Calculated properties

We ran HSE06+D3 on Cl2OSSr2 (C2, monoclinic) and found that its average Sr-site bond length (first coordination sphere) is 2.461 Å.